First-principles data

Hf2CoCuSn2 (P-4m2), element: Sn / r2SCAN, harmonic / r2SCAN rms vibrational amplitude of Sn per Cartesian direction at 298 K: 0.065 angstrom